When TiO₂ anatase ((100)-oriented film under +3% biaxial strain, space group Imma) is calculated with DFT-PBEsol (remark: not checked against measurements), the strain-induced energy change ΔE from the zero-stress state is 49.4 meV per formula unit and the ⟨σ∥⟩ (tension positive) is 7.3 GPa.
When SrTiO₃ (perovskite, 4 f.u. cell, 1 La in place of Sr, 1 Al in place of Ti) ((110) epilayer, 0% biaxial strain, most stable atomic arrangement identified, sp. gr. P1) is calculated with DFT (LDA) (remark: not checked against measurements; for one orientation of the dopants), the strain-induced energy change ΔE from the zero-stress state is 3.2 meV per formula unit and the ⟨σ∥⟩ (tension positive) is -0.9 GPa.
When rutile TiO2 ((100) film strained 50% of the way to the lattice of RhO2, space group Pnn2) is calculated with DFT-PBEsol (remark: not checked against measurements), the strain-induced energy change ΔE from the zero-stress state is 18.8 meV per formula unit, the ⟨σ∥⟩ (tension positive) is 2.9 GPa, the film in-plane strain set through the basal cell parameter (positive in tension) is -1.37 % and the in-plane strain imposed via lattice parameter c (positive = tensile) is 2.39 %.
We ran DFT (LDA) on perovskite SrTiO₃ with 4 Sr replaced by Ca in a supercell of 8 formula units (one quasi-random cell, (001) film at -2% biaxial strain, space group P42mc) (remark: not checked against measurements; the perovskite cell's tilts and polarity may come from its cation order; for one orientation of the dopants) and found that its strain-induced energy change ΔE from the zero-stress state is 53.6 meV per formula unit.
We ran r2SCAN+rVV10 on perovskite-structured KTaO₃ ((001) layer biaxially strained by -3%, P4mm space group) (remark: not checked against measurements; functionals give different space groups) and found that its strain-induced energy change ΔE from the zero-stress state is 179.8 meV per formula unit and its ⟨σ∥⟩ (tension positive) is -14.4 GPa.
When anatase TiO2 with 1 Sn for Ti in 8 formula units ((001) film at -2% biaxial strain, space group P-42m) is calculated with DFT-PBEsol (remark: not checked against measurements), the strain-induced energy change ΔE from the zero-stress state is 23.3 meV per formula unit and the ⟨σ∥⟩ (tension positive) is -5.3 GPa.
When rutile TiO2 with 2 Al for Ti and 1 O vacancy in 16 formula units (lowest arrangement found, (001) film clamped to the lattice of RuO2, space group Fmm2) is calculated with r2SCAN+rVV10 (remark: not checked against measurements; the rutile cell can't hold a distortion that may lower it), the strain-induced energy change ΔE from the zero-stress state is 33.4 meV per formula unit, the ⟨σ∥⟩ (tension positive) is -8.1 GPa and the epitaxial strain (biaxial, positive if tensile) is -2.24 %.
When perovskite-structured SrZrO₃ ((111) layer biaxially strained by +2%, P21/c space group) is calculated with DFT-PBEsol (remark: not checked against measurements), the strain-induced energy change ΔE from the zero-stress state is 42.0 meV per formula unit and the ⟨σ∥⟩ (tension positive) is 5.1 GPa.
When RP-structured Ca₃Ti₂O₇ ((001) film at +2% biaxial strain, space group Cmc21) is calculated with r2SCAN+rVV10 (remark: not checked against measurements), the strain-induced energy change ΔE from the zero-stress state is 78.3 meV per formula unit and the ⟨σ∥⟩ (tension positive) is 4.0 GPa.
We ran DFT-PBEsol on perovskite BaTiO3 ((001) film at -1% biaxial strain, space group Cm) (remark: not checked against measurements; functionals give different space groups) and found that its strain-induced energy change ΔE from the zero-stress state is 4.4 meV per formula unit and its ⟨σ∥⟩ (tension positive) is -1.2 GPa.
When TiO₂ (rutile) (C2 phase, (100) film, 50% of the mismatch to WO₂ accommodated by strain) is calculated with DFT-PBEsol (remark: not checked against measurements), the strain-induced energy change ΔE from the zero-stress state is 40.1 meV per formula unit, the ⟨σ∥⟩ (tension positive) is -4.0 GPa, the film in-plane strain set through the basal cell parameter (positive in tension) is 3.23 % and the in-plane strain imposed via lattice parameter c (positive = tensile) is -2.90 %.
We ran DFT-PBEsol on perovskite-structured SrTiO₃ ((001) film clamped to the lattice of SrNbO3, space group Ima2) (remark: not checked against measurements) and found that its strain-induced energy change ΔE from the zero-stress state is 63.7 meV per formula unit, its ⟨σ∥⟩ (tension positive) is 5.4 GPa and its epitaxial strain (biaxial, positive if tensile) is 2.99 %.
We ran r2SCAN+rVV10 on RP-structured Sr₄Ti₃O₁₀ ((001) film clamped to the lattice of SrMoO3, space group Aea2) (remark: not checked against measurements; its symmetry isn't settled) and found that its strain-induced energy change ΔE from the zero-stress state is 116.0 meV per formula unit, its ⟨σ∥⟩ (tension positive) is 4.4 GPa and its epitaxial strain (biaxial, positive if tensile) is 1.74 %.